## HgSn2MgTe4 (#10)
HSEsol results
electronic density of states near the Fermi level (within about 0.4 eV): 0.236 states/eV per atom

## GaAu2Y3Mg3 (#189), (10-10) facet, 6.6 Å thick
GGA-PBEsol results
electronic density of states near the Fermi level (within about 0.2 eV): 1.030 states/eV per atom